First-principles data

W2SiP (space group P4mm)
functional: AM05
N(E) within ~0.2 eV of EF: 0.286 states/eV per atom
Fermi velocity averaged over the Fermi surface: 6.320 10⁵ m/s

BaAg2PtAu (space group I4mm)
functional: GGA-PBEsol
N(E) within ~0.2 eV of EF: 0.340 states/eV per atom
G_VRH: 23.31 GPa
modulus of elasticity (Hill average): 63.83 GPa
C11: 99.16 GPa
C12: 57.32 GPa
C13: 77.95 GPa